First-principles data

PBEsol ΔSCF on r2SCAN+rVV10 geometries run on hydroxylated α-Al2O3(0001) (15.3 bridging OH/nm²), O atom (in C10H14IrO4; bonded to C and Ir; O-C 1.28 Å, O-Ir 1.99 Å; one of 2 alike) of the adsorbed product of the step O-H* + Ir(acac)3 → O-Ir(acac)2* + Hacac, coverage 0.73 per nm² (remark: not checked against measurements; the product may have lower forms) finished: core-level O 1s binding-energy shift (relative to O bonded to C and Ir in gaseous Ir(acac)3) = -0.86 eV
rev-vdW-DF2 run on bilayer of GaSe-type Ga2SSe (Se-Ga-Ga-S from the bottom) on GaSe in AbbA CbbC stacking, sites lettered from the bottom, anions in capitals, strained to a common lattice (remark: not checked against measurements) finished: electrostatic potential step (vacuum above minus below) = -264.6 mV, interlayer shear mode of rigid layers = 13.9 cm-1, interlayer breathing mode of rigid layers = 25.0 cm-1
rev-vdW-DF2 run on near-surface diffusion of O deeper into Al/Ir-terminated IrAl(110), the most weakly bound atom of an adsorbed layer of 5.9 O atoms/nm² (3 per cell), with the others left on the surface, from its most stable site on the surface to that up to 2.15 Å deep (remark: not checked against measurements; the saddle leads to a state with another adatom moved) finished: overall barrier (without zero-point energy) = 2.67 eV
r2SCAN+rVV10 run on Q³ α-cristobalite SiO2(101) surface (4.9 SiOH nm⁻²), gain peak (mostly the symmetric C-H stretch of CH2 bonded to C and O) in the infrared difference spectrum (after less before, reacting groups only, field normal to the surface, 20 cm-1 line width) of the step O-H* + Hf(OEt)4 → O-Hf(OEt)3* + EtOH, 1.6 nm² cell (remark: not checked against measurements; the product may have lower forms) finished: infrared intensity gained (per cell, as that of one line of the same height) = 99 km/mol
HSE06 hybrid DFT run on hexagonal La2O3 in P-3m1, V_La-Hf_La pair, charge -3, spin 1/2, about C1 symmetry, nucleus: La with 7 O at 2.38 to 2.82 Å, with the most spin (remark: not fully relaxed; probably depends on the cell's size; the isotropic part lacks core polarization) finished: isotropic ¹³⁹La hyperfine coupling a = 9.92 MHz, axial ¹³⁹La hyperfine coupling b (A∥ = a + 2b) = 7.15 MHz
harmonic transition-state theory on rev-vdW-DF2 run on H split-off from the AlH2(acac) adsorbate on Co(0001), leaving AlH(acac)* and H*, acac: acetylacetonate (remark: this method missed its lab check on barriers) finished: log10 of the backward rate constant in s⁻¹ (300 °C, per site at unit coverages) = 4.2, log10 of the reaction probability per collision from the gas (300 °C) = 0.0
HISS run on near-interface H interstitial at coherently strained In0.5Ga0.5As on InP(001), 1.1 Å into the InP from interface 1, bonded to 1 P at charge +1, bonded to 2 In at charge -1 (remark: one site in one model; its depth differs with its charge; the same calculation in HSE06 missed its lab check) finished: effective correlation energy U (charge 0) = -0.66 eV
r2SCAN with half a core hole run on amorphous ternary oxide containing gallium and zinc in a mole ratio of 1 to 2, O atom (neighbours Ga at 1.83 Å (which has 4 O), Ga at 1.83 Å (4 O), Zn at 2.00 Å (5 O)), defect-free, quenched sample 4, 1 eV broadening, energy scale calibrated to ZnO's measured peak (remark: not checked against measurements; a learned potential made the glass) finished: peak cross-section of the O K-edge absorption (1st of 3 peaks) = 1.52 Mb, peak cross-section of the O K-edge absorption (2nd of 3 peaks) = 0.85 Mb, peak cross-section of the O K-edge absorption (3rd of 3 peaks) = 0.66 Mb
LAK on r2SCAN geometries run on amorphous In-Ga-Zn-O (In:Ga:Zn = 2:3:1), O atom (bonded to 1 In, 1 Ga and 1 Zn at 1.82 to 2.08 Å), defect-free, quenched sample 8 (remark: such values missed their lab check; a learned potential made the glass) finished: quadrupole coupling C_Q of ¹⁷O = 5.06 MHz
r2SCAN+rVV10//rev-vdW-DF2 run on CH3C(CH)N* → CH2C(CH)N* + H* on θ-CuAl2(101) (Al/Cu-terminated) (remark: not checked against measurements; the surface itself rearranges) finished: reaction energy (each species adsorbed separately) = 0.17 eV
r2SCAN (VASP) run on Ag in Fm-3m, Zr on Ag's site at the coherent twin boundary on (111) (remark: not checked against measurements) finished: segregation energy (on the site nearest the fault plane, negative if bound) = 0.030 eV, segregation energy (on the lowest site near the fault, negative if bound) = -0.003 eV
PBEsol ΔSCF on r2SCAN+rVV10 geometries run on pristine W(110), surface W atom (bonded to 10 W, and to C of the adsorbate; level with the adsorbate-free surface's top heavy atom) beside the adsorbed product of the step GaMe3 → GaMe2* + Me*, coverage 0.88 per nm² (remark: its lab check passed, but had no case like this; the product may have lower forms) finished: core-level W 4f7/2 binding energy (from the Fermi level, calibrated to one measured line) = 31.20 eV, core-level W 4f7/2 binding-energy shift (relative to the substrate's own line) = -0.19 eV
LAK on r2SCAN geometries run on amorphous In-Zn oxide (In:Zn = 5:1), O atom (bonded to 2 In and 2 Zn; to 1 In and 2 Zn without the defect; 2.65 Å from the defect) at interstitial H (charge -1; as H on metal; nearest metals Zn at 1.7 Å, In at 1.9 Å, In at 2.3 Å, In at 3.1 Å and In at 3.4 Å) (remark: such values missed their lab check; a learned potential made the glass; usually not the lowest form at this charge) finished: quadrupole coupling C_Q of ¹⁷O = 3.51 MHz
LAK on r2SCAN geometries run on amorphous ternary oxide containing indium and gallium in a mole ratio of 3 to 1, O atom (bonded to 3 In and 1 Ga at 1.94 to 2.26 Å), defect-free, quenched sample 8 (remark: such values missed their lab check; a learned potential made the glass) finished: quadrupole coupling C_Q of ¹⁷O = 1.81 MHz
DD-PBE0 on HSE06 geometries run on AlN, Sb_N, charge +3, spin 3/2, about C3v symmetry, nucleus: Al with 4 N at 1.84 to 1.96 Å and 1 Al at 2.55 Å, 4.62 Å from the atom with the most spin, mean of 3 alike (remark: the ground state is unsure; the isotropic part lacks core polarization) finished: isotropic ²⁷Al hyperfine coupling a = 3.61 MHz, axial ²⁷Al hyperfine coupling b (A∥ = a + 2b) = 0.98 MHz
HSE06 ΔSCF on r2SCAN+rVV10 geometries run on hydroxylated monoclinic HfO2(-111), with 2.3 terminal OH and 2.3 bridging OH per nm², surface Hf atom (bonded to 7 O; 1.6 Å below the adsorbate-free surface's top heavy atom) beside intact adsorbed GeCl4, coverage 0.76 per nm² (remark: its lab check passed, but had no case like this; its calibration, in a metal, may not carry over; at best metastable, as a reacted form is lower; less sure for a transition metal in a compound) finished: core-level Hf 4f7/2 binding energy (from the vacuum level of the adsorbate-free surface, calibrated to one measured line) = 21.57 eV